First-principles data

When orthorhombic LuMgInGa intermetallic in Pmmm is calculated with PBEsol, the energy of formation is -0.41 eV/atom.
We ran HSE06 on BaPb3Ti4O12 in I4mm and found that its density is 6.93 g/cm³ and its energy above competing phases is 10 meV/atom.